| Crystal | System | Method | Remark | Result |
|---|---|---|---|---|
| In,Ta-codoped polar orthorhombic ZrO2 (Pca2₁) with 12.5% In and 12.5% Ta on the cation sites | fully relaxed (zero stress), one Zr24In4Ta4O64 SQS realization, single ferroelectric domain, Voigt axes 1 ∥ long lattice vector and 3 ∥ P counted from fluorite | r²SCAN | not checked against measurements | piezoelectric strain constant d33 -2.4 pm/V; piezoelectric strain constant d31 -9.5 pm/V; piezoelectric strain constant d32 -1.9 pm/V; piezoelectric strain constant d15 -6.1 pm/V; piezoelectric strain constant d24 7.8 pm/V; thin-film piezoelectric coefficient d33,f along c, substrate-clamped -5.01 pm/V |
| gas-phase reaction Ga(SiCl3)Cl2 → GaCl2 + SiCl3 | - | a collision-limit estimate on ωB97M-V//PBE0-D3(BJ) | not checked against measurements | common logarithm of an upper bound on the high-pressure-limit rate constant in s⁻¹ at 200 °C -11.8; common logarithm of an upper bound on the high-pressure-limit rate constant in s⁻¹ at 300 °C -6.4; common logarithm of an upper bound on the high-pressure-limit rate constant in s⁻¹ at 400 °C -2.7 |
| amorphous indium gallium zinc oxide (In:Ga:Zn = 3:2:1 in atomic ratio) with interstitial hydrogen | average over samples | HSE06 | a learned potential made the glass; not checked against measurements; the RPA puts such levels lower in energy | E_CBM − ε(+1/-1) for the lowest-energy site at each q (hydride only at q = -1) -0.97 eV |
| antipolar orthorhombic (Pbca) Hf0.75Zr0.25O2 with uncompensated vacancies on 1.56% of the O sites | stress-free, one quasi-random Hf24Zr8O63 cell | PBEsol | not checked against measurements | short lattice constant of the pseudocubic cell 4.999 Å; intermediate pseudocubic lattice parameter 5.043 Å; pseudocubic long-axis length 5.225 Å |
| TiN(111), with a full layer of O in the places of the next N, and H on one O in three | aniline adsorbed, 0.93 nm² cell | transition-state theory on optB88-vdW//r²SCAN+rVV10 | not checked against measurements | activation energy for molecular desorption from the Arrhenius equation at 250 °C 0.93 eV; log10(k_des/s⁻¹) for molecular desorption at 150 °C 6.1; log10(k_des/s⁻¹) for molecular desorption at 250 °C 8.3; log10(k_des/s⁻¹) for molecular desorption at 350 °C 9.7; log10(k_des/s⁻¹) for molecular desorption at 450 °C 10.7 |
| Mo(110)/m-HfO2(010)/Mo(110) MIM structure with 5.6 added oxygen atoms per nm² | O atom (bonded to 3 Hf at 2.03 to 2.15 Å; 3.9 Å into the monoclinic HfO2(010) from the electrode's outer plane) in a stack | PBEsol ΔSCF on r²SCAN geometries | atoms' shifts narrowly missed their lab check; one small model of the interface; the oxide's binding energies are probably too high | O 1s core-electron binding energy (CEBE) from the Fermi level, with one-line calibration to experiment 530.80 eV |
| dissociation of adsorbed HCl into adsorbed Cl and H on Cu(111) | - | r²SCAN+rVV10//rev-vdW-DF2 | not checked against measurements | ΔE_rxn (species adsorbed separately) -1.51 eV |
| amorphous indium gallium zinc oxide with an atomic ratio of In:Ga:Zn = 4:1:1 | O atom (neighbours Ga at 1.90 Å (which has 6 O), Zn at 1.96 Å (5 O), In at 2.02 Å (5 O); 3.18 Å from the defect) at an O vacancy (charge +2; the missing O was bonded to 3 In and 1 Zn; nearest metals In at 2.4 Å, In at 2.6 Å, Zn at 2.6 Å, In at 2.7 Å and In at 3.3 Å), 1 eV smearing, energy calibration from the experimental ZnO peak position | r²SCAN with half a core hole | such values missed their lab check; a learned potential made the glass | X-ray absorption onset E_onset at the O K edge (0.25 Mb criterion) 530.79 eV; center of gravity of the O K-edge absorption from 528 to 548 eV 539.17 eV; location of the 1st of 3 maxima in the O K-edge absorption cross-section 534.7 eV; position of the 2nd of 3 oxygen K-edge absorption peaks 538.8 eV; O K-edge XAS peak energy E_peak (3rd of 3) 541.7 eV |